crystal  space group  system  functional  remark  isotropic ⁹¹Zr hyperfine coupling a [MHz]
monoclinic zirconia  P2_1/c  N_O-Si_Zr associate, charge 0, spin 1/2, on the O site with 4 Zr at a mean 2.21 Å, about C1 symmetry, nucleus: Zr with 6 O at 2.03 to 2.26 Å and 1 N at 2.46 Å, 2.46 Å from the atom with the most spin  PBEsol on HSE06 geometries  this charge is never the stable one; the isotropic part is numerically unsure by about 3 MHz; the isotropic part lacks core polarization  -2.81